Calculated properties

When cubic BP ((001) plane strained biaxially by -1.2%) is calculated with PBEsol+D3(BJ), the harmonic average of the effective mass of holes over crystal directions is 0.275 mₑ, the strain-induced change in total energy is 4.250 meV per atom and the ⟨σ∥⟩ (tension positive) is -4.995 GPa.

When 3C-SiC in F-43m (-2% uniaxial strain along [001]) is calculated with LDA, the harmonic average of the effective mass of holes over crystal directions is 0.505 mₑ, the strain-induced change in total energy is 4.106 meV per atom and the applied uniaxial stress (σ > 0 for tension) is -6.373 GPa. Experiment gives unstrained SiC (3C, F-43m) a hole mass of 0.45 m_e.

We ran rSCAN on hexagonal Li3P in P63/mmc and found that its harmonic average of the effective mass of holes over crystal directions is 0.661 mₑ.

We ran SCAN on strontiofluorite (SrF₂) (external pressure of 15 GPa) (remark: doubtful) and found that its harmonic average of the effective mass of holes over crystal directions is 2.950 mₑ.

When Be1 Hg1 S2 in R3m (+3.6% strain along [0001], no Poisson relaxation) is calculated with PBEsol, the harmonic average of the effective mass of holes over crystal directions is 0.252 mₑ, the strain-induced change in total energy is 12.57 meV per atom and the applied uniaxial stress (σ > 0 for tension) is 5.830 GPa.

We ran PBEsol on Al1 As2 Ga2 Sb1 in I4̄m2 (remark: doubtful: the gap is so narrow that the bands may be inverted) and found that its harmonic average of the effective mass of holes over crystal directions is 0.068 mₑ.

When Mg1 O3 Zn2 in I4̄m2 is calculated with PBE+U, the harmonic average of the effective mass of holes over crystal directions is 0.717 mₑ.

We ran PBE on wurtzite BN (+1.6% biaxial strain in (112̄0), no Poisson relaxation) and found that its harmonic average of the effective mass of holes over crystal directions is 0.687 mₑ.